Computed values

compound & space group & system & theory & E_vac − EF [eV] \\
\hline
tetragonal Mg4Ga2N & I41/amd, No. 141 & (110) facet, film 7.5 angstroms in thickness & r2SCAN meta-GGA & 3.67 \\
Zr2Ni4ZnAl & P-3m1 & (10-10) surface, 3.5 Å film & DFT-LDA & 3.83 \\
tetragonal IrNi3 & P4/mmm, No. 123 & (110) facet, film 11.0 angstroms in thickness & GGA-PBEsol & 5.26 \\
orthorhombic YZn3 & Pnma, No. 62 & (001) facet, film 5.0 angstroms in thickness & BEEF-vdW & 3.40 \\